Computed values

BeTe [#216] by r2SCAN -> magnetic moment 0.0 μB/atom
CuPt-ordered InGaP2 by r2SCAN -> magnetic moment 0.0 μB/atom